First-principles data

Fe$_2$PrLaGe$_6$ [Pmn2$_1$, no. 31], SL with (m, n) = (2, 2) | r2SCAN meta-GGA | net spin moment: 0.3 μB per atom
Fe2Ni5Pd5 [Pmma], 2 + 2 superlattice | DFT (PBEsol) | net spin moment: 0.9 μB per atom
Ni$_3$Mo [Pm$\bar{3}$m, no. 221] | SCAN+rVV10 | net spin moment: 0.5 μB per atom
CoCrGe [P6$_3$/mmc, no. 194] | DFT (PBEsol) | net spin moment: 0.7 μB per atom
ZrMnCoPb [F-43m] | r2SCAN meta-GGA (remark: not the ground state; doubtful: the cells may be in different spin or electronic states, so their differences needn't come from the stated change) | net spin moment: 1.1 μB per atom
Cu$_2$Co$_8$WTa [P$\bar{4}$m2, no. 115], SL with (m, n) = (2, 2) | r2SCAN meta-GGA | net spin moment: 0.9 μB per atom
NiCoSi$_2$ [Pmm2, no. 25], SL with (m, n) = (3, 3) | r2SCAN meta-GGA | net spin moment: 0.1 μB per atom
Ni3Pd3Cd2 [P-3m1], 2 + 2 superlattice | r2SCAN meta-GGA | net spin moment: 0.3 μB per atom
MnLi$_2$Br$_2$Cl$_2$ [Cmmm, no. 65], SL with (m, n) = (1, 1) | DFT (PBEsol) | net spin moment: 0.7 μB per atom
Cu3Au-type Ni$_3$Mn | OFR2 | net spin moment: 1.3 μB per atom [experimental value: saturation moment per atom 1.1 μB (Cu3Au type, 0 K, ordered)]
ZnCo$_4$Fe$_2$Si [P4/mmm, no. 123], SL with (m, n) = (1, 1) | DFT-LDA | net spin moment: 1.2 μB per atom
MnNiN [P21212], 2 + 2 superlattice | MGGAC | net spin moment: 0.7 μB per atom
Cu$_4$SmLaMg$_2$ [P$\bar{6}$m2, no. 187], SL with (m, n) = (1, 1) | HSE06 hybrid DFT | net spin moment: 0.8 μB per atom
Ti2FeIr [Fm-3m] | optPBE-vdW | net spin moment: 0.2 μB per atom
Pt$_2$NdSiGe [I4mm, no. 107], SL with (m, n) = (1, 1) | DFT-LDA | net spin moment: 0.7 μB per atom
Er2Ir3Ga [R-3m] | r2SCAN+SOC | net spin moment: 1.0 μB per atom